First-principles data

Q: What does DFT-r2SCAN give for F_i diffusion in Zr (zirconium) [P63/mmc, no. 194] (highest-energy TS for 3D migration, F neighbors: 4 Zr)?
A: The Bader charge on F is -0.90 e and the volume of the F atom's Bader basin is 10.2 Å3.

Q: What does transition-state theory on r²SCAN+rVV10 give for one N2 molecule in a-HfAl2O5 (at one cell's bottleneck, in a ring of 4 Al, 2 Hf and 6 O atoms, centred 1.58 Å from the nearest atom of the undisturbed glass, closest contact N to O 2.06 Å) (remark: not checked against measurements; a learned potential made the glass; bonds of the glass change; for the intact gas, which may also react with the glass; the gas is partly an ion, which semilocal DFT favours; one of the path's saddles is unconfirmed, so the barrier may be too low; a lower path may be missing; uncertain by an order of magnitude or more; a real film may be far more permeable)?
A: The base-10 logarithm of the gas permeability of that cell in mol/(m·s·Pa) at 25 °C in the dilute limit is -109.6, the base-10 logarithm of the gas permeability of that cell in mol/(m·s·Pa) at 200 °C in the dilute limit is -74.9 and the base-10 logarithm of the gas permeability of that cell in mol/(m·s·Pa) at 400 °C in the dilute limit is -57.3.

Task: estimate the HISS result for interstitial O near the interfaces of the ZrO2/SiO2/Si(001) structure (1.5 Å into the amorphous SiO2 from interface 3, the second interface of SiO2 with ZrO2, bonded to 1 O + 1 Si at charge 0, bonded to 2 Si at charge -2) (remark: one site in one model; not converged with the cell's size; the same calculation in HSE06 missed its lab check).
Answer: effective U for charge state -1 -1.30 eV

Q: What does r²SCAN+rVV10 give for the ligand transfer F* + Zn(C2H5)2 → C2H5* + ZnF(C2H5), which hands C2H5 to a top Li atom (originally bonded to 5 F) on LiF(100) (surface unit cell of 1.18 nm²)?
A: The d_C-Li (new bond, product) is 2.37 angstrom.

Task: estimate the PBEsol on r²SCAN+rVV10 geometries result for a tetragonal PbZr0.5Ti0.5O3(001) thin film (space group P4mm) with chromium (001) top and bottom electrodes shorted together (16 cation planes thick, ending in (Zr,Ti)O2 below and PbO above, ordered alloy, bcc Cr strained to fit the film, abrupt single-domain model) (remark: not checked against measurements; sensitive to spin; a band edge may be pinned at the Fermi level; carriers spilled into the film in r2SCAN+rVV10, so barriers and fields reflect a pinned band edge, not the interface; electrons in the film probably pin an interface's barrier).
Answer: ΔΦBn (mean of top and bottom interfaces, up minus down polarization) 0.27 eV

Task: estimate the r²SCAN on HSE06 geometries result for Ni on Al's site in α-Al2O3 [R-3c] (charge -2, spin 1/2, about C1 symmetry, nucleus: Ni with 4 O at 1.97 to 2.24 Å, part of the defect and with the most spin) (remark: transition-metal guests' couplings missed their lab check; the orbital term is left out, and may be large).
Answer: ⁶¹Ni anisotropic hyperfine coupling (A∥ − A_iso)/2 -88.3 MHz

Q: What does r²SCAN+rVV10//rev-vdW-DF2 give for the reaction CH3CH(CH3)OH* → CH3CH(CH3)O* + H* on Rh(111) precovered with 1.9 acac per nm² (1.57 nm² cell, acac: acetylacetonate) (remark: the same calculation in rev-vdW-DF2 missed its lab check on clean surfaces' barriers; the barrier may be too high, as the path starts above the reactants' lowest state; the slab's lower magnetic state isn't used)?
A: The transition-state energy relative to the adsorbed reactant is 1.18 eV.

Task: estimate the LC-ωPBE-D3(BJ)/SMD//B3LYP-D4 result for the aqueous cleavage of the Si-C bond of Si(OSiH3)2(OH)-CH3 (a cluster model of a low-k organosilicate) by two HF (3 further explicit waters, etchant at 1 mol/L, its parts already together, associative path) (remark: this method missed its lab check).
Answer: ΔG‡ at 25 °C (maximum rise in G from the reactants or any prior minimum) 177.4 kJ/mol and log10 of the pseudo-first-order Eyring rate constant per bond in s⁻¹ at 25 °C and 1 mol/L preassociated etchant -18.3

Q: What does DFT-r2SCAN give for an O atom (neighbours Zn at 2.07 Å (which has 4 O), In at 2.10 Å (5 O), In at 2.27 Å (4 O), In at 2.29 Å (6 O); 1.7 Å from the defect) at an O vacancy (charge +2; the missing O was bonded to 2 In and 2 Zn; nearest metals In at 2.0 Å, In at 2.2 Å, Zn at 2.6 Å, Zn at 2.9 Å and Zn at 3.1 Å) in amorphous oxide with a metal composition of In:Ga:Zn = 3:1:1 (remark: such values missed their lab check; a learned potential made the glass; includes a lasting rearrangement of the glass)?
A: The ¹⁷O quadrupolar coupling constant C_Q is 1.46 MHz and the EFG asymmetry parameter η is 0.68.

Q: What does DFT-r2SCAN give for O at the Σ11 (113)[1-10] STGB of Al (fcc) (solute in interstitial positions, 2.52 per nm² of boundary area)?
A: The nearest-neighbor O-Al distance (shortest) is 1.85 angstrom and the expansion normal to the boundary relative to the clean boundary is 0.11 angstrom.

Q: What does DFT-HSE06 give for a Ga dangling bond with three N back-bonds and added SH near the Si3N4 interface on the polar faces of GaN (0.6 Å deep in GaN, interface 1, Ga-face (0001) GaN/Si3N4) (remark: one site in one model; a metastable level; the glass itself may hold the carrier; a lower structure may be missing; the passivant also bonds to other atoms; a nearby site is lower; a lower state of another sort isn't counted; the defect moves or rebonds away from this site; the carrier is trapped on other atoms nearby; its depth differs with its charge; this method missed its lab check)?
A: The (+1/0) charge transition level above the VBM of GaN is 0.63 eV.

Task: estimate the BEEF-vdW on rev-vdW-DF2 geometries result for an ordered monolayer of the alkyne C8H6 (R-C≡CH → RCC* + ½ H2, R = phenyl) on bare Pt(111) substrate (areal density 4.28 nm⁻², 2-molecule supercell) (remark: this kind of calculation missed its lab check; such changes were mostly too negative).
Answer: Φ_coated − Φ_uncoated -2.41 eV

Task: estimate the DFT-HSE06 result for Al on Zn's site next to interstitial H in zinc-blende ZnS [F-43m] (in its lowest form at each charge) (remark: the pair may not be bound; it may have changed its form; not checked against measurements).
Answer: (+2/0) transition level above the valence band maximum under -2% biaxial (001) in-plane strain, for the lowest-energy orientation 1.341 eV

Task: estimate the optB88-vdW//rev-vdW-DF2 result for the reaction NiCp(NO)* → Ni(NO)* + (Cp)* on Al/Ni-terminated NiAl(110) precovered with 10.7 H per nm² (0.94 nm² surface supercell) (remark: the same calculation in rev-vdW-DF2 missed its lab check on clean surfaces' barriers; the layer rearranges into a higher form than its reference, and a lower one may exist; the barrier may be too high, as the path starts above the reactants' lowest state; the saddle has no imaginary mode on a rigid slab).
Answer: transition-state energy relative to the adsorbed reactant 3.25 eV

Q: What does PBEsol on HSE06 geometries give for the point defect Cr_Hf in ordered Hf0.5Zr0.5O2 [Pc, no. 7] (polar orthorhombic phase, Hf and Zr in alternate (001) planes, charge -2, spin 2, about C1 symmetry, nucleus: O with 2 Zr at 1.95 to 2.05 Å and 1 Cr at 2.28 Å, 2.28 Å from the atom with the most spin)?
A: The isotropic hyperfine interaction with the oxygen-17 nucleus is -11.0 MHz, the anisotropic ¹⁷O hyperfine coupling constant b (A∥ = a + 2b) is -1.08 MHz, the ¹⁷O quadrupole coupling constant is 0.92 MHz and the net spin within the atom's Voronoi cell is 0.057 electrons.

Task: estimate the one-shot HSE06 on r²SCAN+rVV10 orbitals and geometries result for a freestanding ZrO2 membrane with (100) faces and 6 cation layers, derived from the polar oIII polymorph (Pca2_1) (clean 1×2 slab, polar direction c, 1 V_O and 1 substitutional Mg on Zr sites per 51 Å² cell, dopants in cation layer 1 (surface)) (remark: not checked against measurements; the doped film is only metastable; the k-mesh can miss a band edge).
Answer: E_vac − E_VBM at the surface closest to the dopants 8.31 eV, ionization energy I of the face farther from the dopants 8.31 eV, electron affinity of the surface near the dopants 3.12 eV, surface electron affinity on the side of the slab furthest from the dopant atoms 3.12 eV and calculated band gap (counting any surface states) 5.2 eV

Q: What does CCSD(T) with measured sublimation enthalpies give for the heterogeneous reaction W(CO)6(gas) + 6 CH3OH(gas) → W(solid) + 12 HCHO(gas)?
A: The reaction enthalpy at 298 K is 8.61 eV.

Task: estimate the DFT-r2SCAN result for a Si vacancy near the interface of SiO2 on relaxed Si0.5Ge0.5(001) (1.8 Å into the Si0.5Ge0.5 from interface 2, at a site bonded to 1 Ge + 1 O + 2 Si, Fermi level at the VBM of Si0.5Ge0.5, against Si) (remark: one site in one model; not checked against measurements).
Answer: formation energy of the -2 charge state 3.10 eV

Q: What does r²SCAN+rVV10 give for the ligand transfer F* + BCl3 → Cl* + BFCl2, which hands Cl to a top Al atom (originally bonded to 5 F; already with 1 Cl in place of as many F) on α-AlF3(01-12) (CN = 5 site) (surface unit cell of 1.92 nm²) (remark: other bonds change too; the ligand ends on another atom)?
A: The reaction ZPE change, ΔZPE_rxn (separated products minus separated reactants) is 0.01 eV.

Task: estimate the DFT-r2SCAN result for a Zn atom (bonded to 4 O; 3.51 Å from the defect) at an O vacancy (charge 0; the missing O was bonded to 1 Ga and 3 Zn; nearest metals Ga at 1.4 Å, Zn at 1.7 Å, Zn at 1.7 Å, Zn at 2.3 Å and Zn at 3.3 Å) in amorphous oxide with a metal composition of In:Ga:Zn = 1:1:2 (remark: not checked against measurements; a learned potential made the glass; with the core hole its sign may differ).
Answer: initial-state ΔBE(Zn 1s) vs. the Zn mean in the defect-free film -0.17 eV and initial-state ΔBE(Zn 1s) vs. the same atom without the defect -0.05 eV

Q: What does r²SCAN+rVV10 give for the etch step PF3(g) → F (on 1 In) + PF2 (on 1 As) (PF3 breaking its P-F bond) on bare InAs(110) (1.57 nm² cell) (remark: the saddle may be that of another motion; charges from the smooth valence density)?
A: The Bader charge on the reacting In in the TS is 1.06 e, the Bader charge on the reacting P in the TS is 1.75 e and the Bader charge on the reacting F in the TS is -0.76 e.

Task: estimate the RPBE//rev-vdW-DF2 result for the reaction Ni(acac)2(g) + CH3CH2OH(g) → Ni(s) + 2 Hacac(g) + CH2CHOH(g) (Hacac: acetylacetone (enol), acac: acetylacetonate) (remark: this method missed its lab check, putting depositions too far uphill).
Answer: ΔEel for the reaction 0.60 eV, thermodynamic driving force as ΔG of reaction at 200 °C, each gas at 1 bar -0.41 eV, thermodynamic driving force as ΔG of reaction at 300 °C, each gas at 1 bar -0.59 eV and thermodynamic driving force as ΔG of reaction at 400 °C, each gas at 1 bar -0.77 eV

Task: estimate the DFT-r2SCAN result for Re solute in N3 Nb4 [I4/mmm, no. 139] (element-rich limits at μi = μi(pure element) or where a vacancy formation energy reaches zero, other compounds neglected) (remark: not checked against measurements; this route is in doubt).
Answer: equilibrium Ea for interstitial diffusion from the ground-state site, Nb-rich 7.80 eV and equilibrium Ea for interstitial diffusion from the ground-state site, N-rich 9.43 eV

Task: estimate the DFT-PBEsol result for 3-atom Nb cluster on the Ir(111) surface (most stable structure located, not reacted with the substrate) (remark: the same calculation in r2SCAN+rVV10 missed its lab check).
Answer: binding energy per atom relative to isolated adatoms (positive = bound) -0.30 eV, detachment energy of one atom to an isolated adatom -0.40 eV and E_f/atom, referenced to the bulk metal 0.22 eV